First-principles data

Within PBE0-D3(BJ)//ωB97X-D3(BJ), I-atom loss on electron ionization of gaseous InBrI (products: InBr⁺ + I + 2 e⁻) (remark: not checked against measurements) is found to have a thermochemical threshold E_th(0 K) of 10.16 eV.
Within r2SCAN-D4//ωB97X-D3(BJ), the gas-phase dissociative electron attachment e⁻ + GaHEt2 → GaHEt + C2H5⁻ (remark: not checked against measurements) is found to have a thermochemical threshold E_th(0 K) of 3.16 eV.
the gas-phase dissociative ionization e⁻ + SnH2(vinyl) → SnH(vinyl)⁺ (rearranged) + H + 2 e⁻ was studied in r2SCAN-D4//ωB97X-D3(BJ) (remark: not checked against measurements), where its thermochemical threshold E_th(0 K) equals 8.53 eV.
gas-phase negative ion formation via e⁻ + ReOF2 → ReF2 + O⁻ was studied in B2GP-PLYP-D3(BJ)//ωB97X-D3(BJ) (remark: not checked against measurements), where its thermochemical threshold E_th(0 K) equals 5.65 eV.
Within r2SCAN-D4//ωB97X-D3(BJ), the gas-phase ion-pair formation e⁻ + Al(C5Me5)Me2 → Al(C5Me5)Me⁺ + CH3⁻ + e⁻ (remark: not checked against measurements) is found to have a thermochemical threshold E_th(0 K) of 7.81 eV.
the gas-phase dissociative electron attachment e⁻ + GeOCl → GeCl⁻ + O was studied in CCSD(T)//ωB97X-D3(BJ) (remark: not checked against measurements), where its thermochemical threshold E_th(0 K) equals 2.77 eV.
Within ωB97M-V//ωB97X-D3(BJ), the process FeH(CO)3(g) + e⁻ → Fe(CO)3(g) + H⁺(g) + 2e⁻ (remark: not checked against measurements) is found to have a thermochemical threshold E_th(0 K) of 16.11 eV.
Within CCSD(T)//ωB97X-D3(BJ), the gas-phase ion-pair formation e⁻ + AgI → Ag⁺ + I⁻ + e⁻ (remark: not checked against measurements) is found to have a thermochemical threshold E_th(0 K) of 6.97 eV.
Within B2GP-PLYP-D3(BJ)//ωB97X-D3(BJ), the gas-phase dissociative electron attachment e⁻ + MoCl2(PMe3) → MoCl2⁻ + PMe3 (remark: not checked against measurements) is found to have a thermochemical threshold E_th(0 K) of -0.43 eV.
the gas-phase dissociative ionization e⁻ + ZnCl2(py) → ZnCl(py) + Cl⁺ + 2 e⁻ (py: pyridine) was studied in PBE0-D3(BJ)//ωB97X-D3(BJ) (remark: not checked against measurements), where its thermochemical threshold E_th(0 K) equals 17.67 eV.
the gas-phase dissociative electron attachment e⁻ + TiCl3(OEt) → TiCl3 + OEt⁻ was studied in r2SCAN-D4//ωB97X-D3(BJ) (remark: not checked against measurements), where its thermochemical threshold E_th(0 K) equals 2.67 eV.
the gas-phase dissociative electron attachment e⁻ + SiF2(OiPr) → SiF2 + OiPr⁻ was studied in B2GP-PLYP-D3(BJ)//ωB97X-D3(BJ) (remark: not checked against measurements), where its thermochemical threshold E_th(0 K) equals 1.24 eV.